At the r2SCAN+rVV10 shifted to the HSE06 gap level, ZrSnTe4 (space group Cmc21) shows a refractive index along the a axis at 589 nm of 4.16, a real part of the refractive index for E ∥ b at 589 nm of 3.84 and a refractive index at 589 nm for light polarized along c of 4.70.

At the r2SCAN shifted to the HSE06 gap + SOC level, BaCa$_{2}$PbCl$_{8}$ (barium calcium lead chloride) (space group P2/m, No. 10) shows a refractive index at 589 nm for light polarized along c of 1.79, a refractive index along the a axis at 589 nm of 1.81 and a real part of the refractive index for E ∥ b at 589 nm of 1.82.

At the r2SCAN shifted to the HSE06 gap level, Ba3CaO4 (space group Amm2) shows a refractive index along the a axis at 589 nm of 1.94, a real part of the refractive index for E ∥ b at 589 nm of 1.94 and a refractive index at 589 nm for light polarized along c of 1.93.

At the r2SCAN+rVV10 shifted to the HSE06 gap level, C$_{16}$H$_{22}$O$_{10}$Pb$_{2}$ (space group P$\bar{1}$, No. 2) shows a principal refractive index at 589 nm (47° from b) of 1.66, a refractive index for 589 nm light polarised at an angle of 27° to the a-axis of 1.80 and a n(589 nm) at 34° from c of 1.81.

At the r2SCAN shifted to the HSE06 gap level, the Ba-Mg-Sn compound BaMgSn (space group P6$_{3}$/mmc, No. 194) shows an index of refraction at 589 nm for light polarized perpendicular to the c-axis of 3.40 and a refractive index at 589 nm for light polarized along c of 2.86.

At the r2SCAN+rVV10 shifted to the HSE06 gap level, Zn(NO$_{3}$)$_{2}$ (zinc nitrate) (space group R3, No. 146) shows an index of refraction at 589 nm for light polarized perpendicular to the c-axis of 1.92 and a refractive index at 589 nm for light polarized along c of 1.50.

According to r2SCAN+rVV10 shifted to the HSE06 gap, C$_{24}$H$_{36}$N$_{2}$O$_{6}$S$_{2}$ (space group P$\bar{1}$, No. 2) has a principal refractive index at 589 nm (29° from b) of 1.58, a refractive index for 589 nm light polarised at an angle of 28° to the a-axis of 1.84 and a n(589 nm) at 11° from c of 2.09.

According to r2SCAN shifted to the HSE06 gap, Ca$_{2}$O$_{2}$F$_{2}$ (space group C2/m, No. 12) has a real part of the refractive index for E ∥ b at 589 nm of 1.54, a refractive index for 589 nm light polarised at an angle of 45° to the a-axis of 1.57 and a n(589 nm) at 37° from c of 1.66.

At the r2SCAN shifted to the HSE06 gap level, Mg$_{2}$HfZrN$_{4}$ (magnesium hafnium zirconium nitride) (space group P2/m, No. 10) shows an index of refraction for 589 nm light polarized perpendicular to the bc-plane of 2.66, a real part of the refractive index for E ∥ b at 589 nm of 2.91 and a refractive index at 589 nm for light polarized along c of 2.91.

At the r2SCAN shifted to the HSE06 gap level, Ga$_{2}$SrGeO$_{6}$ (space group C2/c, No. 15) shows a real part of the refractive index for E ∥ b at 589 nm of 1.72, an index of refraction for 589 nm light polarized perpendicular to the bc-plane of 1.73 and a refractive index at 589 nm for light polarized along c of 1.80.

According to r2SCAN+rVV10 shifted to the HSE06 gap, HgTlBrF$_{2}$ (space group P2$_{1}$/m, No. 11) has a real part of the refractive index for E ∥ b at 589 nm of 2.10, a refractive index for 589 nm light polarised at an angle of 40° to the a-axis of 2.15 and a n(589 nm) at 25° from c of 2.27.

According to r2SCAN+rVV10 shifted to the HSE06 gap, Cs$_{3}$DyY$_{2}$S$_{6}$ (cesium dysprosium yttrium sulfide) (space group C2/m, No. 12) has a refractive index at 589 nm normal to the ab plane of 2.22, a refractive index along the a axis at 589 nm of 2.29 and a real part of the refractive index for E ∥ b at 589 nm of 2.29.

At the r2SCAN+rVV10 shifted to the HSE06 gap level, C$_{2}$H$_{7}$N$_{7}$O (space group P2$_{1}$/c, No. 14) shows a refractive index for 589 nm light polarised at an angle of 15° to the a-axis of 1.51, a real part of the refractive index for E ∥ b at 589 nm of 1.79 and a n(589 nm) at 25° from c of 1.80.

According to r2SCAN+rVV10 shifted to the HSE06 gap, As$_{2}$Se$_{3}$ (arsenic triselenide) (space group P$\bar{3}$m1, No. 164) has an index of refraction at 589 nm for light polarized perpendicular to the c-axis of 7.19 and a refractive index at 589 nm for light polarized along c of 6.50. Experimentally, As2Se3 (amorphous) has a refractive index of 2.8 (at 10600 nm, 298 K). Experimentally, As2Se3 (phase not stated) has a refractive index of 2.9 (single crystal, at 20000 nm, along c).

At the r2SCAN+rVV10 shifted to the HSE06 gap level, AgMgBr$_{3}$ (silver magnesium bromide) (space group P$\bar{3}$1m, No. 162) shows an index of refraction at 589 nm for light polarized perpendicular to the c-axis of 2.02 and a refractive index at 589 nm for light polarized along c of 1.95.

According to r2SCAN+rVV10 shifted to the HSE06 gap, BaSeS (space group Cmcm, No. 63) has a refractive index along the a axis at 589 nm of 2.22, a real part of the refractive index for E ∥ b at 589 nm of 2.87 and a refractive index at 589 nm for light polarized along c of 2.61.

At the r2SCAN shifted to the HSE06 gap level, Ti$_{2}$Tb$_{2}$O$_{5}$S$_{2}$ (space group I4/mmm, No. 139) shows an index of refraction at 589 nm for light polarized perpendicular to the c-axis of 2.49 and a refractive index at 589 nm for light polarized along c of 2.55.

According to r2SCAN shifted to the HSE06 gap, RbLiMgS$_{2}$ (rubidium lithium magnesium sulfide) (space group I$\bar{4}$m2, No. 119) has an index of refraction at 589 nm for light polarized perpendicular to the c-axis of 1.97 and a refractive index at 589 nm for light polarized along c of 1.95.

At the r2SCAN+rVV10 shifted to the HSE06 gap level, CaZn$_{2}$Sb$_{2}$ (calcium zinc antimonide) (space group P$\bar{3}$m1, No. 164) shows an index of refraction at 589 nm for light polarized perpendicular to the c-axis of 4.33 and a refractive index at 589 nm for light polarized along c of 4.61.

At the r2SCAN shifted to the HSE06 gap level, NaLa(SO$_{4}$)$_{2}$ (sodium lanthanum sulfate) (space group P$\bar{1}$, No. 2) shows a n(589 nm) at 24° from c of 1.63, a principal refractive index at 589 nm (32° from b) of 1.65 and a refractive index for 589 nm light polarised at an angle of 7° to the a-axis of 1.67.

According to r2SCAN+U+rVV10 shifted to the HSE06 gap, CsRbCo$_{2}$Br$_{8}$ (cesium rubidium cobalt bromide) (space group P$\bar{1}$, No. 2) has a refractive index at 589 nm nearly normal to the ac plane of 2.24, a n(589 nm) at 6° from c of 2.36 and a refractive index for 589 nm light polarised at an angle of 15° to the a-axis of 2.45.

According to r2SCAN+rVV10 shifted to the HSE06 gap, Tl2CeP2S7 (space group P21/c) has a n(589 nm) at 17° from c of 2.24, a real part of the refractive index for E ∥ b at 589 nm of 2.32 and a refractive index for 589 nm light polarised at an angle of 35° to the a-axis of 2.35.

At the r2SCAN+rVV10 shifted to the HSE06 gap level, SbSe2 (space group C2/m) shows a refractive index for 589 nm light polarised at an angle of 9° to the a-axis of 3.52, a refractive index n for 589 nm light polarised almost normal to the a–b plane of 4.62 and a real part of the refractive index for E ∥ b at 589 nm of 4.95.

At the r2SCAN+rVV10 shifted to the HSE06 gap level, CsZnPuSe$_{3}$ (cesium zinc plutonium selenide) (space group Cmcm, No. 63) shows a refractive index along the a axis at 589 nm of 2.48, a real part of the refractive index for E ∥ b at 589 nm of 2.20 and a refractive index at 589 nm for light polarized along c of 2.40.

At the r2SCAN+rVV10 shifted to the HSE06 gap level, Rb$_{2}$AcBiSe$_{4}$ (rubidium actinium bismuth selenide) (space group P2/m, No. 10) shows a refractive index n for 589 nm light polarised almost normal to the a–b plane of 2.60, a refractive index for 589 nm light polarised at an angle of 4° to the a-axis of 2.82 and a real part of the refractive index for E ∥ b at 589 nm of 2.97.

At the r2SCAN shifted to the HSE06 gap level, SrVN2 (space group P21/c) shows a refractive index at 589 nm for light polarized along c of 1.74, an index of refraction for 589 nm light polarized perpendicular to the bc-plane of 3.12 and a real part of the refractive index for E ∥ b at 589 nm of 3.83.

At the r2SCAN+U+rVV10 shifted to the HSE06 gap level, RbNiCoCl$_{6}$ (rubidium nickel cobalt chloride) (space group P312, No. 149) shows an index of refraction at 589 nm for light polarized perpendicular to the c-axis of 1.95 and a refractive index at 589 nm for light polarized along c of 1.87.

At the r2SCAN+rVV10 shifted to the HSE06 gap level, KTlCuBr6 (space group P1) shows a n(589 nm) at 40° from c of 1.96, a n(589 nm) at 50° from c of 2.19 and a principal refractive index at 589 nm (33° from b) of 2.31.

At the r2SCAN shifted to the HSE06 gap + SOC level, PbYAgF$_{6}$ (lead yttrium silver fluoride) (space group P$\bar{3}$1c, No. 163) shows an index of refraction at 589 nm for light polarized perpendicular to the c-axis of 1.62 and a refractive index at 589 nm for light polarized along c of 1.60.

According to r2SCAN shifted to the HSE06 gap, Sr$_{7}$ZrN$_{6}$ (strontium zirconium nitride) (space group Pbcn, No. 60) has a refractive index along the a axis at 589 nm of 2.63, a real part of the refractive index for E ∥ b at 589 nm of 2.62 and a refractive index at 589 nm for light polarized along c of 2.60.

According to r2SCAN+rVV10 shifted to the HSE06 gap, BPS$_{4}$ (boron thiophosphate) (space group P222, No. 16) has a refractive index along the a axis at 589 nm of 2.33, a real part of the refractive index for E ∥ b at 589 nm of 2.32 and a refractive index at 589 nm for light polarized along c of 2.19.

According to r2SCAN shifted to the HSE06 gap, Hf$_{2}$ON$_{2}$ (space group P1, No. 1) has a refractive index for 589 nm light polarised at an angle of 47° to the a-axis of 2.54, a principal refractive index at 589 nm (43° from b) of 2.58 and a n(589 nm) at 35° from c of 2.60.